Compound	Space group	System	Theory	Remark	Total spin moment per cell [μB]	Maximum site-projected spin moment [μB]
O₂Zr	Ccce	N_O defect, doped with 25% nitrogen and biaxially strained by -3.6% in the (110) plane	PBE0	doubtful	0.001	0.000